Computed values

compound; space group; functional; energy of formation [eV per atom]
FeMn₃Ti₂; R3̄m, rhombohedral; r2SCAN; -0.1